Simulation summary

At the r²SCAN level, Se_O in monoclinic InGaZnO₄ [P2/m] (with an ordered cation distribution, O site with local environment 1 Ga + 3 In, mean neighbour distance 2.15 Å, net spin moment 0 μB when the charge is +6 and 1 μB when it is +5, in a metastable geometry when it is +6) (remark: it has rearranged away from the named sites; the same atoms are lower as another defect; one charge is never the lowest (negative U); an unsure charge correction; one charge would lose its carrier to a band; from an extrapolated curve; such values missed their lab check) shows a relaxation energy in charge state +6, from the equilibrium geometry of charge state +5 of 2.26 eV and a relaxation energy in charge state +5, from the equilibrium geometry of charge state +6 of 2.19 eV.

According to r2SCAN+rVV10, the reaction O-H* + HfCl4 → O-HfCl3* + HCl at a full inhibitor layer of tris(dimethylamino)(methyl)silane (bound by SiMe(NMe2)3 + H* → SiC5H15N2* + C2H7N; 1.4 per nm²) on amorphous SiO₂ with 4.1 OH/nm² (A = 1.45 nm² per cell) (remark: one patch of a glass that a learned potential made; the slab has a lower form) has a transition-state H–Cl distance (reacting atoms) of 1.30 Å, a transition-state Hf–O distance (reacting atoms) of 2.02 Å, a TS O–H distance (reacting, shortest of 3) of 0.96 Å, a largest of 3 reacting O–H interatomic distances at the saddle point of 2.27 Å and a transition-state Hf–Cl distance (reacting atoms) of 2.79 Å.